Computed values

Titanium on the hafnium site next to lutetium on the hafnium site in monoclinic hafnium dioxide [P21/c, No. 14] (charge 0, spin 1/2, about C1 symmetry, nucleus: O with 1 Ti at 2.08 Å and 2 Hf at 2.23 to 2.27 Å, with the most spin) was studied in HSE06 hybrid DFT, where its ¹⁷O isotropic hyperfine coupling constant equals -48.9 MHz, its ¹⁷O anisotropic HFCC A_aniso (A∥ = A_iso + 2A_aniso) equals -122 MHz, its ¹⁷O quadrupole coupling constant equals -13.8 MHz, its EFG asymmetry (V_xx − V_yy)/V_zz equals 0.25, its spin-up minus spin-down electron count in the atom's Voronoi cell equals 0.826 electrons and its integrated s spin density inside the atomic PAW sphere equals 0.012 electrons.